Calculated properties

formula; space group; system; functional; result
Hf2ZnSb3; P-4m2; (110) surface plane; r2SCAN; γ_surf 1.0 J/m2
In2GeSe; I-42d; -; r2SCAN; maximum directional lattice thermal conductivity at 300 K from the Boltzmann transport equation with r2SCAN 6.16 W/m-K
CaAuP; P63/mmc; wavelength: 827, thickness: 10; r2SCAN; "solar absorption efficiency of a flat surface 59 %; visible light transmittance of a film 10 nm thick 24 %; energy width of the hyperbolic regime 0.00 eV; reflectivity difference ΔR between polarisations at λ = 827 nm 1 points"
Sc2TiO5; Cmc21; -; r2SCANh; "calculated min. direct gap 4.72 eV; density 3.65 g/cm³; E_hull (compound itself excluded from the hull) -5 meV per atom"
LaNiBN; P4/nmm; -; r2SCAN; ΔE_f -1.0 eV atom⁻¹
La2Al2Ge3; C2/m; (001) surface plane; r2SCAN+rVV10; γ_surf 1.0 J/m2
CdZnSn2Sb4; I-4; -; HSE06+D3; atomic volume 32 A^3/atom
MgZn2-type KNa2; -; (0001) surface plane; r2SCAN; γ_surf 0.2 J/m2